Q: What does DFT-r2SCAN give for ordered Ga₀.₅Al₀.₅P (P3m1) (temperature: 300, grain: 20)?
A: The lattice thermal conductivity in its best direction at 300 K by the Boltzmann equation in r2SCAN is 60.92 W/(m K), the mean lattice thermal conductivity with one isotope of each element at 300 K by the Boltzmann equation in r2SCAN is 56.74 W/(m K), the share of the heat-carrying phonons' scattering that is by four-phonon collisions at 300 K by the Boltzmann equation in r2SCAN is 6.2 %, the free path beyond which half of the heat is carried at 300 K by the Boltzmann equation in r2SCAN is 448.6 nm, the lattice thermal conductivity along a at 300 K by the Boltzmann equation in r2SCAN is 60.92 W/(m K) and the lattice thermal conductivity along b at 300 K by the Boltzmann equation in r2SCAN is 60.92 W/(m K).